| Compound | Symmetry | System | Theory | V/N [Å3/atom] |
|---|---|---|---|---|
| TaNb3AsP3 | Pmm2 | -1.5% uniaxial strain along [100] | MACE-MPA-0 (machine-learned potential) | 16 |